Simulation summary

According to GAM, BaSrScSbO6 [Cm] has a heat of formation of -2.38 eV atom⁻¹.

According to optB88-vdW, AlSiS [R-3m] has a heat of formation of -0.74 eV atom⁻¹.

According to DFT (r2SCAN), GaAl₄PSb₄ [R3m] has a heat of formation of -0.30 eV atom⁻¹.

At the DFT-LDA level, Ti2CoGa [F-43m] (remark: doubtful: it includes the strain energy of another functional's geometry) shows a heat of formation of -0.27 eV atom⁻¹.

At the vdW-DF3-opt1 level, intermetallic Rh₂PtCuAl₄ [C222] shows a heat of formation of -0.85 eV atom⁻¹.

At the hybrid DFT (HSE06) level, Hf₂ZrC₃ (hafnium zirconium carbide) [I4/mmm] shows a heat of formation of -1.04 eV atom⁻¹.

According to AM05, intermetallic Mn₂AlPb [I4mm] (remark: doubtful: it includes the strain energy of another functional's geometry) has a heat of formation of 0.16 eV atom⁻¹.

According to revTPSS, intermetallic ZrTa₂Hf₃ [P4/mmm] has a heat of formation of 0.16 eV atom⁻¹.